Computed values

At the GFN1-xTB (tight binding) level, ordered Sn0.125Si0.375Ge0.5 (#156) shows a volume per atom of 24 Å³/atom.